Nb12Si11B in Amm2, no. 38; PBEsol; bulk modulus 201 GPa